Computed values

Q: What does PBEsol give for rhombohedral BiFeO3 (R3c) (-1% biaxial strain in the (11-20) plane)?
A: The m_e* is 3.17 m₀.

Q: What does r2SCAN give for SiGe₅ (P2₁/m, monoclinic)?
A: The m_e* is 0.11 m₀.